Calculations on an ordered monolayer of the phosphonic acid C6H7O3P (R-PO(OH)2 → RPO3H* + ½ H2, R = phenyl) on bare CoSi2(111), ending in a Si-Co-Si trilayer (4.1 molecules per nm², 2 per cell) with optB88-vdW on rev-vdW-DF2 geometries (remark: this kind of calculation missed its lab check; such changes were mostly too negative; noisy by about 0.05 eV; a proton has passed between the heads, so the equation gives their average form; includes a rearrangement of the surface) yield a work function change upon coating of -2.78 eV.